Computed values

Formula  Space group  System  Method  Result
CdZn₂HgSe₂Te₂  Cmm2  shear strain of +2.25% between the [010] and [100] directions  r2SCAN  mean nearest-neighbour distance 2.584 angstrom; distance from cadmium to the closest atom in its first coordination shell 2.658 angstrom; distance from Cd to its farthest first-shell neighbor 2.810 angstrom
LiCu₇O₄  C2/m  -  PBEsol  lowest q = 0 optical phonon frequency ν_opt (minus sign if imaginary) 39.24 cm⁻¹